DFT results

formula  space group  theory  result
monoclinic NpTl₂O₂Cl₄  C2/m, #12  r2SCAN+rVV10  NN Np–O separation 1.76 Å; NN Np–Cl separation 2.65 Å; NN Tl–O separation 3.11 Å
tetragonal BiCaS₂F  P4/nmm, #129  r2SCAN+rVV10  NN Ca–F separation 2.36 Å; NN Bi–S separation 2.50 Å
monoclinic Cu₄AgF₈  C2/m, #12  r2SCAN+U  NN Cu–F separation 1.96 Å; NN Ag–F separation 2.48 Å
orthorhombic Zn₁₁Sc₃  Immm, #71  r2SCAN  shortest Zn–Zn bond length 2.42 Å; NN Sc–Zn separation 2.90 Å
monoclinic VAlSrO₅  C2/c, #15  r2SCAN  NN V–O separation 1.70 Å; NN Al–O separation 1.79 Å; NN Sr–O separation 2.43 Å
NaGeBr3  R3c  r2SCAN+rVV10  NN Ge–Br separation 2.57 Å; NN Na–Br separation 2.95 Å
monoclinic C₁₉H₁₄Cl₂O₃  P2₁, #4  r2SCAN+rVV10  NN C–H separation 1.08 Å; NN C–O separation 1.21 Å; shortest C–C bond length 1.33 Å; NN C–Cl separation 1.73 Å
monoclinic V₃MnO₉  C2/c, #15  r2SCAN+U  NN V–O separation 1.63 Å; NN Mn–O separation 1.91 Å
Sr(BF4)Br  Pmn21  r2SCAN  NN B–F separation 1.39 Å; NN Sr–F separation 2.49 Å; NN Sr–Br separation 3.10 Å
A15 IrTi₃  -  r2SCAN  shortest Ti–Ti bond length 2.50 Å; NN Ti–Ir separation 2.80 Å
Tb(CH3ON)2(HCO2)3  C2  r2SCAN  NN N–H separation 1.01 Å; NN H–C separation 1.09 Å; NN C–O separation 1.25 Å; NN Tb–O separation 2.32 Å
tetragonal VGaMgO₄  P4₁, #76  r2SCAN+U  NN Ga–O separation 1.97 Å; NN Mg–O separation 1.97 Å; NN V–O separation 1.99 Å